Computed values

| Compound | Symmetry | Method | Remark | ΔE_mix vs. P63/mmc BaTiTe₃ and P63/mmc SrTiTe₃ [meV atom⁻¹] |
|---|---|---|---|---|
| BaSrTi2Te6 | P-6m2 | GGA-PBE | doubtful: the cell and its end members may not have kept one structure | 1.399 |